formula; symmetry; functional; remark; largest screened d-shell local moment in the paramagnetic phase [μB]; largest instantaneous d-shell magnetic moment [μB]
tetragonal CrGa; #141; PBEsol+DMFT; not the ground state; 2.608; 3.136